Calculated properties

As1 Co3 P1 [P2_1/m] was studied in r2SCAN+rVV10, where its calculated density equals 7.13 g/cm³, its formation energy with respect to competing phases equals 145 meV per atom, its cohesive energy (E_coh) equals 4.54 eV/atom and its DOS(EF) equals 0.40 per eV per atom.
Within r2SCAN+rVV10, Bi1 Ge1 Se4 [P-1] is found to have a ΔHf of -0.2 eV/atom.
Within DFT-r2SCAN, Ga1 Mo1 O6 Y1 [P-6c2] is found to have a volume of 12 Å^3/atom.
Cl1 P1 Si3 [P2_1/m] was studied in r2SCAN+rVV10, where its volume equals 23 Å^3/atom.